Formula & Symmetry & System & Method & Remark & Pressure coefficient of the transition level's height above the valence band (+1/0) [meV/GPa] & Pressure coefficient of the transition level's depth below the conduction band (+1/0) [meV/GPa] \\
\hline
rhombohedral LaAlO$_3$ & - & Cr$_{Al}$ center, ground-state configuration in each charge state & r2SCAN meta-GGA & rough, as the host's stress is far from linear; not checked against measurements & 14 & -20 \\
alpha-quartz SiO$_2$ & P3$_2$21 & (Zr$_{Si}$ + Zr$_{Si}$) complex, ground-state configuration in each charge state & HSE06 hybrid DFT & the pair may not be bound; depends on the cell's size; not checked against measurements & 146 & -41 \\